Formula & System & Functional & Remark & Valence band maximum below the vacuum level [eV] \\
\hline
ScBiSb2Se2Te4 & sheet & GGA-PBE & doubtful & 5.4 \\
GeAsSe & nanosheet, +1% biaxial strain in its plane & LDA & - & 5.9 \\
Pt4SnSe10 & nanosheet, +1% biaxial strain in its plane & GGA-PBEsol & - & 5.5 \\
SnSb2Te4 & nanosheet, +3% biaxial strain in its plane & GGA-PBEsol & - & 5.1 \\
AlFeP2S6 & sheet & r²SCAN & - & 4.4 \\
NiF2 & sheet & PW91+U & - & 9.4 \\
HfTiS6 & sheet, +1% biaxial strain in its plane & r²SCAN & doubtful & 6.1 \\
BiSbSe2Te & sheet, +4% uniaxial strain along a shortest lattice vector, other dimensions held & RPBE & - & 5.4 \\
TiSe2 & nanosheet, on the lattice of SnSe2 & HSE06 & - & 6.2 \\
BiAsSeTe2 & nanosheet, on the lattice of BiSbSeTe2 & HSE06 & - & 5.5 \\
BiSbSe3 & nanosheet & GGA-PBEsol & - & 5.6 \\
Sb2SeTe2 & nanosheet, +0.75% uniaxial strain along a shortest lattice vector & r2SCAN+D3(BJ) & doubtful & 5.1 \\